Calculated properties

We ran binary-encounter-Bethe (BEB) theory on Hartree-Fock orbitals with an ωB97M-V threshold on gaseous IF5 (name: iodine pentafluoride) (remark: this method missed its lab check) and found that its peak total electron-impact ionization cross section is 7.80 Å².
We ran RPBE ΔSCF on r2SCAN+rVV10 geometries on a surface Cu atom (bonded to H and 9 Cu; level with the adsorbate-free surface's top heavy atom; one of 3 alike) beside the adsorbed product of the step NH3 → NH2* + H* (NH3 dissociates at a bond to H) on bare Cu(111) (coverage 1.14 per nm²) (remark: the product may have lower forms) and found that its core-level Cu 2p3/2 binding energy (from the Fermi level, calibrated to one measured line) is 932.71 eV and its core-level Cu 2p3/2 binding-energy shift (relative to the substrate's own line) is -0.10 eV.
When the aqueous reaction HF + AlCl2(AsH2)(H2O) → AsH3 + AlFCl2(H2O) (undissociated molecules at 1 mol/L in pure water, no explicit solvent) is calculated with PBE0-D3(BJ)/SMD//B3LYP-D4 (remark: checked against only a few measurements; the continuum hydrates HF too weakly), the Gibbs energy of reaction at 25 °C is -118.0 kJ/mol.
We ran HSE06 hybrid DFT on Al on Si's site next to Sn on Si's site in α-quartz SiO2 (P3221) (charge 0, spin 1/2, about C1 symmetry, nucleus: Si with 4 O at 1.59 to 1.62 Å, 3.34 Å from the atom with the most spin) (remark: HSE06, which gave the structure, may spread the hole too far; the isotropic part lacks core polarization) and found that its isotropic ²⁹Si hyperfine coupling a is 1.38 MHz and its axial ²⁹Si hyperfine coupling b (A∥ = a + 2b) is -0.38 MHz.
When the reaction Rh(EtCp)(chd)* → Rh(chd)* + (EtCp)* on Rh(211) precovered with 11.2 H per nm² (1.78 nm² cell, chd: 1,3-cyclohexadiene) is calculated with harmonic transition-state theory on rev-vdW-DF2 (remark: this method missed its lab check on clean surfaces' barriers; the saddle has no imaginary mode on a rigid slab; an earlier saddle may be higher; may be too fast, as any rise to the separated fragments isn't counted), the log10 of the forward rate constant in s⁻¹ (200 °C) is 11.4, the log10 of the forward rate constant in s⁻¹ (300 °C) is 11.7, the log10 of the forward rate constant in s⁻¹ (400 °C) is 11.9 and the log10 of the reaction probability per collision from the gas (300 °C, if the layer doesn't block it) is 0.0.
When the aqueous oxidation of the SiH2-Si back bond at an edge site of an H-capped Si10 cluster modelling silicon (100), by H2O2 with NH3 (extra explicit H2O: 3, etchant: 1 M and preassociated, oxidation: multistep) is calculated with ωB97M-V/SMD//B3LYP-D4 (remark: this method missed its lab check), the electronic energy of the reactant complex relative to the separated reactants is -27.4 kJ/mol, the electronic energy of the first transition state relative to the separated reactants (Si-O forms) is 1.7 kJ/mol, the electronic energy of the intermediate relative to the separated reactants (adduct) is -15.5 kJ/mol, the electronic energy of the second transition state relative to the separated reactants (Si-O forms, Si-Si breaks, O-O breaks and H transfer) is 16.5 kJ/mol and the electronic energy of the product complex relative to the separated reactants is -498.8 kJ/mol.
When one adsorbed F atom on an Ag(110) substrate is calculated with r2SCAN+rVV10 (remark: this method missed its lab check on barriers), the hopping diffusion barrier in the easiest direction is 0.035 eV.
We ran DD-PBE0 on HSE06 geometries on a S_O center in β-gallia (charge +1, spin 1/2, on the O site with 3 Ga at a mean 1.91 Å, about C1 symmetry, nucleus: Ga with 6 O at 1.92 to 2.06 Å, 3.25 Å from the atom with the most spin) (remark: this charge is never the stable one) and found that its quadrupole coupling eQVzz/h of ⁶⁹Ga is 8.51 MHz and its net spin on the atom (in its Voronoi cell) is -0.003 electrons.